Simulation summary

compound & symmetry & method & elastic constant C33 [GPa] & elastic constant C44 [GPa] & elastic constant C66 [GPa] \\
\hline
Fe3P & I-4 & RPBE & 260 & 79.0 & 89.2 \\